DFT results

According to r²SCAN, Mg3Ni2PtIn3 [P-62m] has a hyperbolic bandwidth of 0.00 eV and a mean interband ε″ (800–2500 nm) of 45.

According to r²SCAN, the Mg-Pt-Ga compound Mg₄Pt₅Ga [P4/mmm] has a hyperbolic bandwidth of 0.00 eV and a mean interband ε″ (800–2500 nm) of 33.

According to r²SCAN, the Au-In-Bi compound Au₃InBi [P2₁/m] has a hyperbolic bandwidth of 0.00 eV and a mean interband ε″ (800–2500 nm) of 59.

According to r²SCAN, the Mg-Au-Ga compound MgAuGa [Pnma] has a hyperbolic bandwidth of 0.00 eV and a mean interband ε″ (800–2500 nm) of 50.

At the r²SCAN level, Mg6Ag2Ga [Immm] shows a hyperbolic bandwidth of 0.00 eV and a mean interband ε″ (800–2500 nm) of 74.

At the r²SCAN level, the Mg-Ru-Ga compound Mg₂RuGa₆ [P3̄m1] shows a hyperbolic bandwidth of 0.00 eV and a mean interband ε″ (800–2500 nm) of 51.

According to r²SCAN, the La-Y-Cu compound LaY₅Cu₄ [P4/mmm] has a hyperbolic bandwidth of 0.00 eV and a mean interband ε″ (800–2500 nm) of 39.

At the r²SCAN level, the Sc-Rh-Pt-Ga compound Sc₂RhPtGa₄ [Amm2] shows a hyperbolic bandwidth of 0.00 eV and a mean interband ε″ (800–2500 nm) of 26.

According to r²SCAN, the Sc-Mg-Rh compound Sc₅Mg₄Rh [P4/mmm] has a hyperbolic bandwidth of 0.00 eV and a mean interband ε″ (800–2500 nm) of 27.

According to r²SCAN, ZrNi₄B (zirconium nickel boride) [P6/mmm] has a hyperbolic bandwidth of 0.00 eV and a mean interband ε″ (800–2500 nm) of 58.

At the r²SCAN level, the Mo-Ni-Rh compound Mo₃NiRh₄ [I4/mmm] shows a hyperbolic bandwidth of 0.00 eV and a mean interband ε″ (800–2500 nm) of 72.

According to r²SCAN, the Mg-Zn-In compound Mg₅ZnIn₈ [I4̄] has a hyperbolic bandwidth of 0.00 eV and a mean interband ε″ (800–2500 nm) of 89.

According to r²SCAN, the Mg-Hf-Zr compound MgHf₂Zr [P4mm] has a hyperbolic bandwidth of 0.00 eV and a mean interband ε″ (800–2500 nm) of 39.

At the r²SCAN level, the Y-Mg-Pd compound Y₃Mg₉Pd₂ [Immm] shows a hyperbolic bandwidth of 0.00 eV and a mean interband ε″ (800–2500 nm) of 42.

According to r²SCAN, the Ca-Pd-Al compound Ca₂Pd₂Al [Fdd2] has a hyperbolic bandwidth of 0.00 eV and a mean interband ε″ (800–2500 nm) of 44.

According to r²SCAN, Ca3Ag2In7 [R-3m] has a hyperbolic bandwidth of 0.00 eV and a mean interband ε″ (800–2500 nm) of 43.